r2SCAN predicts that V_O–H complex near the a-Al₂O₃/a-InGaZn₄O₇ interface (within non-crystalline InGaZn₄O₇, 2.2 Å from interface no. 1) (remark: one site in one model; the passivant doesn't stay bonded at the defect; not checked against measurements) has a binding energy relative to interstitial H 6.9 Å into amorphous InGaZn₄O₇, bound positive, Fermi level at the amorphous InGaZn₄O₇ conduction band edge of -0.37 eV.